DFT results

Calculations on Zr4Mn3Ir intermetallic (P2/m, #10) with r2SCAN yield a shortest Zr–Ir distance of 2.81 angstrom and a shortest Zr–Mn distance of 2.81 angstrom.
Calculations on rubidium silver cobalt oxide (Rb2AgCoO4) (Amm2, #38) with r2SCAN+U yield a shortest Co–O distance of 1.84 angstrom, a shortest Ag–O distance of 1.99 angstrom and a shortest Rb–O distance of 2.77 angstrom.
With r2SCAN, we obtain for Hf3Rh2Ir intermetallic (P-3m1, #164) a shortest Hf–Rh distance of 2.75 angstrom and a shortest Hf–Ir distance of 2.82 angstrom.
Calculations on aluminum titanium niobium oxide (AlTiNbO6) (P4_2nm, #102) with r2SCAN yield a shortest Al–O distance of 1.90 angstrom, a shortest Ti–O distance of 1.94 angstrom and a shortest Nb–O distance of 1.97 angstrom.
Calculations on MgCrRu2 (P4/mmm) with r2SCAN yield a shortest Cr–Ru distance of 2.53 angstrom and a shortest Mg–Ru distance of 2.72 angstrom.
With r2SCAN+rVV10, we obtain for calcium tin sulfide (Ca3Sn2S7) (Ima2, #46) a shortest Sn–S distance of 2.34 angstrom and a shortest Ca–S distance of 2.76 angstrom.
With r2SCAN, we obtain for terbium tungsten nitride (TbWN3) (P2_1/m, #11) a shortest W–N distance of 1.79 angstrom and a shortest Tb–N distance of 2.29 angstrom.
Calculations on Fe3NiRh4 intermetallic (Pmmm, #47) with r2SCAN yield a shortest Fe–Rh distance of 2.53 angstrom and a shortest Ni–Rh distance of 2.58 angstrom.
Calculations on RbLiSnO2 (C2/m) with r2SCAN+rVV10 yield a shortest Li–O distance of 1.89 angstrom, a shortest Sn–O distance of 2.02 angstrom and a shortest Rb–O distance of 2.86 angstrom.
Calculations on Ca2SnBi5 (Cmmm) with r2SCAN+rVV10 yield a shortest Sn–Bi distance of 3.40 angstrom, a shortest Ca–Bi distance of 3.44 angstrom and a distance between nearest bismuth atoms of 3.46 angstrom.
Calculations on Zr2Ru3Ga2 intermetallic (C2/m, #12) with r2SCAN yield a shortest Ru–Ga distance of 2.51 angstrom and a shortest Zr–Ru distance of 2.70 angstrom.
Calculations on TlUSe2Cl (P21/m) with r2SCAN+rVV10 yield a shortest U–Cl distance of 2.58 angstrom, a shortest U–Se distance of 2.80 angstrom and a shortest Tl–Se distance of 3.23 angstrom.
Calculations on Ag2Br2Cl (C2/m, #12) with r2SCAN+rVV10 yield a shortest Ag–Cl distance of 2.46 angstrom and a shortest Ag–Br distance of 2.65 angstrom.
With r2SCAN, we obtain for niobium chromium gallium carbide (Nb4Cr2Ga3C3) (C2/c, #15) a shortest Cr–C distance of 2.08 angstrom, a shortest Nb–C distance of 2.14 angstrom and a shortest Cr–Ga distance of 2.68 angstrom.
Calculations on Mg2RhIn5 intermetallic (Cmcm, #63) with r2SCAN yield a shortest Mg–Rh distance of 2.71 angstrom, a shortest Rh–In distance of 2.75 angstrom and a distance between nearest indium atoms of 3.06 angstrom.
With r2SCAN+rVV10, we obtain for cesium neptunium chloride (Cs3NpCl6) (C2/m, #12) a shortest Np–Cl distance of 2.73 angstrom and a shortest Cs–Cl distance of 3.32 angstrom.
With r2SCAN+U, we obtain for KPaVO4 (Imma) a shortest Pa–O distance of 2.10 angstrom, a shortest V–O distance of 2.19 angstrom and a shortest K–O distance of 2.44 angstrom.
Calculations on magnesium niobium fluoride (MgNbF6) (C2/m, #12) with r2SCAN yield a shortest Mg–F distance of 1.97 angstrom and a shortest Nb–F distance of 1.97 angstrom.
With r2SCAN+rVV10, we obtain for Pb3P2S8 (P2_13, #198) a shortest P–S distance of 2.04 angstrom and a shortest Pb–S distance of 2.88 angstrom.
With r2SCAN, we obtain for niobium manganese phosphide (Nb5Mn4P4) (I4/m, #87) a shortest Mn–P distance of 2.30 angstrom and a shortest Nb–P distance of 2.58 angstrom.
Calculations on Ta2NiPd6 (P42/mnm) with r2SCAN yield a shortest Ni–Pd distance of 2.68 angstrom and a shortest Ta–Pd distance of 2.69 angstrom.
Calculations on Mg3CuAu4 intermetallic (P4/mmm, #123) with r2SCAN yield a shortest Cu–Au distance of 2.71 angstrom and a shortest Mg–Au distance of 2.78 angstrom.
With r2SCAN, we obtain for Mg3Au3Ga8 intermetallic (Immm, #71) a distance between nearest gallium atoms of 2.47 angstrom, a shortest Au–Ga distance of 2.64 angstrom, a shortest Mg–Au distance of 2.95 angstrom and a shortest Mg–Ga distance of 3.06 angstrom.
With r2SCAN+U, we obtain for lithium iron oxide (Li6Fe2O7) (P-1, #2) a shortest Fe–O distance of 1.80 angstrom and a shortest Li–O distance of 1.92 angstrom.